Calculated properties

DFT-r2SCAN gives As_C (site 3 of 5) in Si6C5Ge (space group Cm) (1 in 15) a density of states within about 0.4 eV of the Fermi level of 0.135 states/eV per atom.
LAK gives Ti3CN2 (space group P-3m1) a density of states within about 0.4 eV of the Fermi level of 0.368 states/eV per atom.